{"compound": "AuRbS2", "space_group": "Cmcm, #63", "method": "DFT-PBEsol", "formation energy [eV per atom]": -0.6}
{"compound": "AgCuNa4Cl6", "space_group": "Cmmm, #65", "method": "DFT (LDA)", "remark": "doubtful: it includes the strain energy of another functional's geometry", "formation energy [eV per atom]": -1.4}
{"compound": "CuAuSrSi2", "space_group": "I-4m2, #119", "method": "WC", "remark": "doubtful: it includes the strain energy of another functional's geometry", "formation energy [eV per atom]": -0.5}
{"compound": "LuNiPb", "space_group": "P-62m", "method": "DFT-PBEsol", "formation energy [eV per atom]": -0.4}
{"compound": "AlAuTi", "space_group": "F-43m, #216", "method": "r2SCAN+SOC", "remark": "doubtful: it includes the strain energy of another functional's geometry", "formation energy [eV per atom]": -0.6}
{"compound": "CoV8", "space_group": "I4/mmm, #139", "method": "DFT-HSE06", "remark": "doubtful: it includes the strain energy of another functional's geometry", "formation energy [eV per atom]": 0.0}
{"compound": "GaInNi4Zr2", "space_group": "P-3m1, #164", "method": "MACE-MPA-0 (machine-learned potential)", "formation energy [eV per atom]": -0.5}
{"compound": "BiYO3", "space_group": "R3c, #161", "method": "WC", "remark": "doubtful: it includes the strain energy of another functional's geometry", "formation energy [eV per atom]": -2.4}